Calculated properties

- amorphous SiO2 with 4.1 OH/nm², reaction O-H* + Co(iPr-amd)2 → O-Co(iPr-amd)* + HiPr-amd (Co(iPr-amd)2 = bis(N,N'-diisopropylacetamidinato)cobalt) at a full inhibitor layer of (dimethylamino)trimethylsilane (bound by SiMe3(NMe2) + H* → SiC3H9* + C2H7N; 2.8 per nm²), 1.45 nm² supercell, gas pressure 10 Pa: transition-state theory on optB88-vdW//r2SCAN+rVV10 (remark: not checked against measurements; a higher saddle may lie on the way; from a constrained structure, not a true saddle; one patch of a glass that a learned potential made; the slab has a lower form; the true top may be higher; with estimated vibrations) Arrhenius activation energy of the reaction from the adsorbed state at 250 °C 2.63 eV, log10 k_fwd (k_fwd in s⁻¹, adsorbed reactant) at 250 °C -16.0, log10 of the reactive sticking probability at 250 °C -25.8
- GaN(0001) fully covered by OH and H2O in a 3:1 ratio, one per top Ga site, reaction O-H* + Ru(EtCp)2 → O-Ru(EtCp)* + EtCpH (Ru(EtCp)2 = bis(ethylcyclopentadienyl)ruthenium), 1.05 nm² supercell, gas pressure 10 Pa: transition-state theory on optB88-vdW//r2SCAN+rVV10 (remark: r2SCAN+rVV10 missed its lab check on sticking probabilities; a lower path may exist; the polar slab has an unscreened field; the slab has a lower form) Arrhenius activation energy of the reaction from the adsorbed state at 250 °C 2.29 eV, log10 k_fwd (k_fwd in s⁻¹, adsorbed reactant) at 250 °C -9.8, decadic logarithm of the reverse reaction rate constant, k in s⁻¹, at 250 °C 5.6, log10 of the reactive sticking probability at 250 °C -18.9
- bare W(110), reaction HfCl4 → HfCl3* + Cl* at a full inhibitor layer of butylsilane (bound by SiH3(nBu) → SiC4H11* + ½ H2; 4.7 per nm²), 1.48 nm² cell, gas at 10 Pa: transition-state theory on rev-vdW-DF2//r2SCAN+rVV10 (remark: not checked against measurements; from a constrained structure, not a true saddle; other bonds change too; the top may be a constrained point on the way into the layer; with estimated vibrations) Arrhenius activation energy of the reaction from the adsorbed state at 250 °C 1.55 eV, log10 k_fwd (k_fwd in s⁻¹, adsorbed reactant) at 250 °C -3.3, decadic logarithm of the reverse reaction rate constant, k in s⁻¹, at 250 °C 4.9, log10 of forward reaction events per site per second at 250 °C, disregarding the reverse reaction -13.8
- clean (111) facet of Cu, reaction Ru(tmm)(CO)3 → Ru(CO)3* + tmm* (Ru(tmm)(CO)3 = tricarbonyl(trimethylenemethane)ruthenium) at a full inhibitor layer of butyltrihydroxysilane (bound by Si(nBu)(OH)3 → SiC4H11O3* + ½ H2; 5.4 per nm²), less one molecule per cell,, 1.48 nm² supercell, gas pressure 10 Pa: transition-state theory on rev-vdW-DF2//r2SCAN+rVV10 (remark: not checked against measurements; a lower path may exist; a surface atom is drawn up, over an unknown barrier; from a constrained structure, not a true saddle; its electronic state is in doubt; the inhibitors move aside, over an unknown barrier; the reference layer relaxed to a lower form; with estimated vibrations) Arrhenius activation energy of the reaction from the adsorbed state at 250 °C 4.05 eV, log10 k_fwd (k_fwd in s⁻¹, adsorbed reactant) at 250 °C -25.7, log10 of the reactive sticking probability at 250 °C -41.2
- amorphous HfO2 with 6.7 OH per nm², reaction O-H* + LaCp3 → O-La(C5H5)2* + CpH (LaCp3 = tris(cyclopentadienyl)lanthanum) at a full inhibitor layer of (dimethylamino)trimethylsilane (bound by SiMe3(NMe2) + H* → SiC3H9* + C2H7N; 2.5 per nm²), less one molecule per cell,, 1.19 nm² cell, gas at 10 Pa: transition-state theory on optB88-vdW//r2SCAN+rVV10 (remark: not checked against measurements; one patch of a glass that a learned potential made; with estimated vibrations) Arrhenius activation energy of the reaction from the adsorbed state at 250 °C 1.03 eV, log10 k_fwd (k_fwd in s⁻¹, adsorbed reactant) at 250 °C 3.2, decadic logarithm of the reverse reaction rate constant, k in s⁻¹, at 250 °C 7.6, log10 of the reactive sticking probability at 250 °C -1.8
- clean (111) facet of Rh, reaction Ru(tmm)(CO)3 → C7H5O3Ru* + H* (by C-H scission; Ru(tmm)(CO)3 = tricarbonyl(trimethylenemethane)ruthenium) at a full inhibitor layer of aniline (bound by aniline → C6H6N* + ½ H2; 3.0 per nm²), less one molecule per cell,, 0.99 nm² supercell, gas pressure 10 Pa: transition-state theory on rev-vdW-DF2//r2SCAN+rVV10 (remark: not checked against measurements; its electronic state is in doubt; r2SCAN+rVV10's magnetism here may be an artefact; with estimated vibrations) Arrhenius activation energy of the reaction from the adsorbed state at 250 °C 0.54 eV, log10 k_fwd (k_fwd in s⁻¹, adsorbed reactant) at 250 °C 6.2, decadic logarithm of the reverse reaction rate constant, k in s⁻¹, at 250 °C 6.6, log10 of the reactive sticking probability at 250 °C -6.3
- clean (111) facet of Pt, reaction MoCl5 → MoCl4* + Cl* at a full inhibitor layer of pyridine (bound by pyridine → C5H4N* + ½ H2; 4.2 per nm²), 1.67 nm² supercell, gas pressure 10 Pa: transition-state theory on r2SCAN+rVV10 (remark: not checked against measurements; each molecule is taken to wait as the bound ion; the adsorbed precursor is ionized, so this holds only at about one per cell; with estimated vibrations) Arrhenius activation energy of the reaction from the adsorbed state at 400 °C 1.00 eV, log10 of the pre-exponential factor for the reaction from the adsorbed state in s⁻¹ at 400 °C 11.9, log10 k_fwd (k_fwd in s⁻¹, adsorbed reactant) at 400 °C 4.4, log10 of forward reaction events per site per second at 400 °C, disregarding the reverse reaction 3.9
- pristine C54-TiSi2(001), reaction MoCl5 → MoCl4* + Cl* at a full inhibitor layer of bis(dimethylamino)dimethylsilane (bound by SiMe2(NMe2)2 → SiC4H12N* + C2H6N*; 1.3 per nm²), less one molecule per cell,, 1.57 nm² supercell, gas pressure 10 Pa: transition-state theory on optB88-vdW//r2SCAN+rVV10 (remark: not checked against measurements; its electronic state is in doubt; the slab has a lower form; with estimated vibrations) Arrhenius activation energy of the reaction from the adsorbed state at 400 °C 0.13 eV, log10 k_fwd (k_fwd in s⁻¹, adsorbed reactant) at 400 °C 12.2, decadic logarithm of the reverse reaction rate constant, k in s⁻¹, at 400 °C 9.1, log10 of forward reaction events per site per second at 400 °C, disregarding the reverse reaction 4.1
- Ru(0001) with O adatoms occupying 25% of the hcp hollow sites in a (2×2) array, reaction [C4H9S]* + MoO2Cl2 → Cl* + [C4H9S]MoO2Cl at a full inhibitor layer of butanethiol (bound by BuSH → C4H9S* + ½ H2; 5.7 per nm²), less one molecule per cell,, 1.76 nm² supercell, gas pressure 10 Pa: transition-state theory on r2SCAN+rVV10 (remark: not checked against measurements; from a constrained structure, not a true saddle; the reference layer relaxed to a lower form; the top may be a constrained point on the way into the layer; with estimated vibrations) Arrhenius activation energy of the reaction from the adsorbed state at 400 °C 0.55 eV, log10 of the pre-exponential factor for the reaction from the adsorbed state in s⁻¹ at 400 °C 12.8, log10 k_fwd (k_fwd in s⁻¹, adsorbed reactant) at 400 °C 8.7, decadic logarithm of the reverse reaction rate constant, k in s⁻¹, at 400 °C 9.2, log10 of the reactive sticking probability at 400 °C -6.6
- Ge(100)-2×1:H, with a single H on every dimer atom, reaction Ge-H* + SiHCl3 → Ge-Cl* + SiH2Cl2, 1.28 nm² supercell, gas pressure 10 Pa: transition-state theory on optB88-vdW//r2SCAN+rVV10 (remark: r2SCAN+rVV10 missed its lab check on sticking probabilities) Arrhenius activation energy of the reaction from the adsorbed state at 250 °C 1.18 eV, log10 k_fwd (k_fwd in s⁻¹, adsorbed reactant) at 250 °C 1.1, decadic logarithm of the reverse reaction rate constant, k in s⁻¹, at 250 °C 1.6, log10 of the reactive sticking probability at 250 °C -12.2
- a-Al2O3 (F coverage: 7.2 nm⁻²), reaction [C6H6N]H* + Ru(EtCp)2 → [C6H6N]Ru(EtCp)* + EtCpH (Ru(EtCp)2 = bis(ethylcyclopentadienyl)ruthenium) at a full inhibitor layer of aniline (bound by aniline → aniline*; 0.9 per nm²), 1.11 nm² supercell, gas pressure 10 Pa: transition-state theory on HSE06-D3(BJ)//r2SCAN+rVV10 (remark: not checked against measurements; an unconfirmed saddle; one patch of a glass that a learned potential made; the slab has a lower form; with estimated vibrations) Arrhenius activation energy of the reaction from the adsorbed state at 250 °C 2.26 eV, log10 k_fwd (k_fwd in s⁻¹, adsorbed reactant) at 250 °C -8.3, decadic logarithm of the reverse reaction rate constant, k in s⁻¹, at 250 °C 8.4, log10 of the reactive sticking probability at 250 °C -18.1
- bare Mo(110), reaction [C6H13S]* + MoCl5 → Cl* + [C6H13S]MoCl4* at a full inhibitor layer of hexanethiol (bound by HexSH → C6H13S* + ½ H2; 5.9 per nm²), 1.54 nm² cell, gas at 10 Pa: transition-state theory on rev-vdW-DF2//r2SCAN+rVV10 (remark: not checked against measurements; each molecule is taken to wait as the bound ion; from a constrained structure, not a true saddle; the adsorbed precursor is ionized, so this holds only at about one per cell; the top may be a constrained point on the way into the layer; with estimated vibrations) Arrhenius activation energy of the reaction from the adsorbed state at 400 °C 2.78 eV, log10 k_fwd (k_fwd in s⁻¹, adsorbed reactant) at 400 °C -8.7, log10 of forward reaction events per site per second at 400 °C, disregarding the reverse reaction -13.9
- hydroxylated wurtzite ZnO(0001) (5.6 bridging OH/nm²), reaction O-H* + Ru(EtCp)2 → O-Ru(EtCp)* + EtCpH (Ru(EtCp)2 = bis(ethylcyclopentadienyl)ruthenium) at a full inhibitor layer of butanethiol (bound by BuSH + OH* → C4H9S* + H2O; 5.5 per nm²), less one molecule per cell,, 1.44 nm² supercell, gas pressure 10 Pa: transition-state theory on rev-vdW-DF2//r2SCAN+rVV10 (remark: not checked against measurements; from a constrained structure, not a true saddle; the polar slab has an unscreened field; with estimated vibrations) Arrhenius activation energy of the reaction from the adsorbed state at 250 °C 4.72 eV, log10 k_fwd (k_fwd in s⁻¹, adsorbed reactant) at 250 °C -32.6, log10 of the reactive sticking probability at 250 °C -47.0
- amorphous Si3N4 with 4.3 NH2 and 4.3 NH per nm², reaction N-H* + Hf(NMe2)4 → N-Hf(NMe2)3* + HNMe2 (Hf(NMe2)4 = tetrakis(dimethylamido)hafnium) at a full inhibitor layer of phenol (bound by phenol → C6H5O* + H*; 1.7 per nm²), less one molecule per cell,, 1.16 nm² cell, gas at 10 Pa: transition-state theory on HSE06-D3(BJ)//r2SCAN+rVV10 (remark: not checked against measurements; its edge-sharing tetrahedra may be unusually reactive; one patch of a glass that a learned potential made; the slab has a lower form; with estimated vibrations) Arrhenius activation energy of the reaction from the adsorbed state at 250 °C 0.41 eV, log10 k_fwd (k_fwd in s⁻¹, adsorbed reactant) at 250 °C 9.2, decadic logarithm of the reverse reaction rate constant, k in s⁻¹, at 250 °C 8.9, log10 of the reactive sticking probability at 250 °C -2.0
- amorphous WO3 with 4.1 OH per nm² (a model of tungsten's native oxide), reaction MoCl5 → MoCl4* + Cl* at a full inhibitor layer of acetic acid (bound by AcOH + OH* → C2H3O2* + H2O; 3.4 per nm²), 1.46 nm² cell, gas at 10 Pa: transition-state theory on r2SCAN+rVV10 (remark: not checked against measurements; one patch of a glass that a learned potential made; with estimated vibrations) Arrhenius activation energy of the reaction from the adsorbed state at 400 °C 0.50 eV, log10 of the pre-exponential factor for the reaction from the adsorbed state in s⁻¹ at 400 °C 13.2, log10 k_fwd (k_fwd in s⁻¹, adsorbed reactant) at 400 °C 9.5, decadic logarithm of the reverse reaction rate constant, k in s⁻¹, at 400 °C 6.6, log10 of forward reaction events per site per second at 400 °C, disregarding the reverse reaction 2.9
- model of the native oxide film on cobalt, wurtzite CoO(0001) with bridging OH at a surface density of 5.7 nm⁻², reaction [C4H9O3P]H* + MoCl5 → [C4H9O3P]MoCl4* + HCl at a full inhibitor layer of butylphosphonic acid (bound by BuPO3H2 → PC4H10O3* + H*; 2.8 per nm²), 1.40 nm² supercell, gas pressure 10 Pa: transition-state theory on HSE06-D3(BJ)//r2SCAN+rVV10 (remark: not checked against measurements; an unconfirmed saddle; its electronic state is in doubt; with estimated vibrations) Arrhenius activation energy of the reaction from the adsorbed state at 400 °C 0.64 eV, log10 k_fwd (k_fwd in s⁻¹, adsorbed reactant) at 400 °C 8.4, log10 of the reactive sticking probability at 400 °C -0.4
- F/TiN(111) (1 ML, adsorbed at the next-layer N sites), reaction F* + Hf(NEtMe)4 → NEtMe* + HfF(NEtMe)3 (Hf(NEtMe)4 = tetrakis(ethylmethylamido)hafnium), 0.93 nm² supercell, gas pressure 10 Pa: transition-state theory on optB88-vdW//r2SCAN+rVV10 (remark: r2SCAN+rVV10 missed its lab check on sticking probabilities; a higher saddle may lie on the way; a structure isn't fully relaxed; crowded by its periodic images) Arrhenius activation energy of the reaction from the adsorbed state at 250 °C 2.08 eV, log10 k_fwd (k_fwd in s⁻¹, adsorbed reactant) at 250 °C -10.2, decadic logarithm of the reverse reaction rate constant, k in s⁻¹, at 250 °C -2.3, log10 of the reactive sticking probability at 250 °C -18.2
- clean (111) facet of Ir, reaction Hf(NMe2)4 → C8H23HfN4* + H* (by C-H scission; Hf(NMe2)4 = tetrakis(dimethylamido)hafnium) at a full inhibitor layer of aniline (bound by aniline → aniline*; 1.3 per nm²), 1.59 nm² supercell, gas pressure 10 Pa: transition-state theory on rev-vdW-DF2//r2SCAN+rVV10 (remark: not checked against measurements; an unconfirmed saddle; with estimated vibrations) Arrhenius activation energy of the reaction from the adsorbed state at 250 °C 0.59 eV, log10 k_fwd (k_fwd in s⁻¹, adsorbed reactant) at 250 °C 2.0, decadic logarithm of the reverse reaction rate constant, k in s⁻¹, at 250 °C 5.1, log10 of the reactive sticking probability at 250 °C -7.8
- Cu2O(100) with 5.6 bridging OH per nm² (a model of copper's native oxide), carrying the product of O-H* + MoO2(acac)2 → O-MoO2(acac)* + Hacac, reaction MoO2(acac)* + H2 → MoHO2* + Hacac, 1.43 nm² supercell, gas pressure 10 Pa: transition-state theory on r2SCAN+rVV10 (remark: not checked against measurements; the precursor's own reaction is doubtful) Arrhenius activation energy of the reaction from the adsorbed state at 250 °C 1.17 eV, log10 of the pre-exponential factor for the reaction from the adsorbed state in s⁻¹ at 250 °C 11.1, log10 k_fwd (k_fwd in s⁻¹, adsorbed reactant) at 250 °C -0.2, decadic logarithm of the reverse reaction rate constant, k in s⁻¹, at 250 °C 9.3, Arrhenius activation energy for desorption of the gaseous product at 250 °C 0.82 eV, log10 of the prefactor of desorption of the gaseous product in s⁻¹ at 250 °C 18.1
- 2×1 reconstruction of Si(100) with one NH2 and one H coadsorbed on each dimer and NH2 at the same end of every dimer in a row, reaction Ru(dmbd)(CO)3 → Ru(dmbd)(CO)2* + CO (Ru(dmbd)(CO)3 = tricarbonyl(2,3-dimethylbutadiene)ruthenium), 1.18 nm² supercell, gas pressure 10 Pa: transition-state theory on HSE06-D3(BJ)//r2SCAN+rVV10 (remark: r2SCAN+rVV10 missed its lab check on sticking probabilities) Arrhenius activation energy of the reaction from the adsorbed state at 250 °C 1.66 eV, log10 k_fwd (k_fwd in s⁻¹, adsorbed reactant) at 250 °C -2.9, decadic logarithm of the reverse reaction rate constant, k in s⁻¹, at 250 °C 7.5, log10 of the reactive sticking probability at 250 °C -15.2
- Si0.5Ge0.5(100)(2×1) at 1 ML H coverage (one H on each dimer atom), reaction Ge-H* + Ru(dmbd)(CO)3 → Ge-Ru(CO)3(dmbd·H)* (Ru(dmbd)(CO)3 = tricarbonyl(2,3-dimethylbutadiene)ruthenium), 1.22 nm² supercell, gas pressure 10 Pa: transition-state theory on rev-vdW-DF2//r2SCAN+rVV10 (remark: this method missed its lab check on sticking probabilities; one random arrangement of the alloy; the saddle may be that of another motion) Arrhenius activation energy of the reaction from the adsorbed state at 250 °C 1.31 eV, log10 k_fwd (k_fwd in s⁻¹, adsorbed reactant) at 250 °C -0.2, decadic logarithm of the reverse reaction rate constant, k in s⁻¹, at 250 °C 1.5, log10 of forward reaction events per site per second at 250 °C, disregarding the reverse reaction -10.1
- hydroxylated hexagonal La2O3(0001), with 10.0 OH per nm², reaction [C6H6N]* + Ru(EtCp)2 → EtCp* + [C6H6N]Ru(EtCp) (Ru(EtCp)2 = bis(ethylcyclopentadienyl)ruthenium) at a full inhibitor layer of aniline (bound by aniline + OH* → C6H6N* + H2O; 3.3 per nm²), 1.20 nm² cell, gas at 10 Pa: transition-state theory on HSE06-D3(BJ)//r2SCAN+rVV10 (remark: not checked against measurements; from a constrained structure, not a true saddle; the slab has a lower form; the surface has many forms, and lower ones may exist; with estimated vibrations) Arrhenius activation energy of the reaction from the adsorbed state at 250 °C 5.94 eV, log10 k_fwd (k_fwd in s⁻¹, adsorbed reactant) at 250 °C -44.4, log10 of the reactive sticking probability at 250 °C -55.5
- 4H-SiC(0001) with 1 ML of H (one atop each surface Si), reaction Si-H* + MoCl5 → Si-Cl* + MoHCl4, 0.98 nm² supercell, gas pressure 10 Pa: transition-state theory on r2SCAN+rVV10 (remark: this method missed its lab check on sticking probabilities; on the hexagonally stacked one of this polytype's two terraces) Arrhenius activation energy of the reaction from the adsorbed state at 250 °C 1.42 eV, log10 of the pre-exponential factor for the reaction from the adsorbed state in s⁻¹ at 250 °C 11.8, log10 k_fwd (k_fwd in s⁻¹, adsorbed reactant) at 250 °C -1.9, decadic logarithm of the reverse reaction rate constant, k in s⁻¹, at 250 °C -5.4, log10 of the reactive sticking probability at 250 °C -16.0
- amorphous Ta2O5 with 4.7 OH per nm², carrying the product of Ru(chd)(CO)3 → Ru(chd)(CO)2* + CO, reaction Ru(chd)(CO)2* + H2 → Ru(chd)(CO)2(H2) (which leaves the surface), 1.27 nm² cell, gas at 10 Pa: transition-state theory on HSE06-D3(BJ)//r2SCAN+rVV10 (remark: not checked against measurements; one patch of a glass that a learned potential made; the precursor's own reaction is doubtful; the saddle may be that of another motion; the slab has a lower form) Arrhenius activation energy of the reaction from the adsorbed state at 250 °C 0.58 eV, log10 k_fwd (k_fwd in s⁻¹, adsorbed reactant) at 250 °C 6.6, decadic logarithm of the reverse reaction rate constant, k in s⁻¹, at 250 °C 7.1, log10 of the reactive sticking probability at 250 °C -5.9
- disordered RuO2 layer on Ru(0001), with 3.8 OH per nm² (a model of ruthenium's native oxide), carrying the product of O-H* + MoO2Br2 → O-MoO2Br* + HBr, reaction MoO2Br* + H2 → MoHO2* + HBr, 1.57 nm² supercell, gas pressure 10 Pa: transition-state theory on r2SCAN+rVV10 (remark: not checked against measurements; one patch of a glass that a learned potential made) Arrhenius activation energy of the reaction from the adsorbed state at 250 °C 1.37 eV, log10 of the pre-exponential factor for the reaction from the adsorbed state in s⁻¹ at 250 °C 10.0, log10 k_fwd (k_fwd in s⁻¹, adsorbed reactant) at 250 °C -3.2, decadic logarithm of the reverse reaction rate constant, k in s⁻¹, at 250 °C 9.6, Arrhenius activation energy for desorption of the gaseous product at 250 °C 0.32 eV, log10 of the prefactor of desorption of the gaseous product in s⁻¹ at 250 °C 15.1
- a-MoO3 with 4.1 OH/nm² (Mo native oxide model), reaction Ru(EtCp)(dmpd) → RuC14H20* (in which its Ru-C bond parts; Ru(EtCp)(dmpd) = (2,4-dimethylpentadienyl)(ethylcyclopentadienyl)ruthenium), 1.46 nm² supercell, gas pressure 10 Pa: transition-state theory on optB88-vdW//r2SCAN+rVV10 (remark: r2SCAN+rVV10 missed its lab check on sticking probabilities; a spin crossing wasn't calculated; an approximate top, which may be no true saddle; an electron probably moves on adsorption; its electronic state is in doubt; one patch of a glass that a learned potential made; the adsorbed molecule is an ion; the path was followed in a higher electronic state; with estimated vibrations) Arrhenius activation energy of the reaction from the adsorbed state at 250 °C 0.72 eV, log10 k_fwd (k_fwd in s⁻¹, adsorbed reactant) at 250 °C 5.3, log10 of forward reaction events per site per second at 250 °C, disregarding the reverse reaction 4.1
- hydroxylated monoclinic ZrO2(-111), with 4.5 bridging OH per nm², carrying the product of O-H* + Mo(NMe2)4 → O-Mo(NMe2)3* + HNMe2, reaction Mo(NMe2)3* + H2 → MoH(NMe2)2* + HNMe2 (with further changes of bonds), 1.33 nm² supercell, gas pressure 10 Pa: transition-state theory on ωB97M-V//r2SCAN+rVV10 (remark: not checked against measurements; a barrierless path may exist; a bond of the adsorbed molecule is much longer than in the gas; includes a rearrangement of the surface; the precursor's own reaction is doubtful) Arrhenius activation energy of the reaction from the adsorbed state at 250 °C 0.73 eV, log10 k_fwd (k_fwd in s⁻¹, adsorbed reactant) at 250 °C 6.1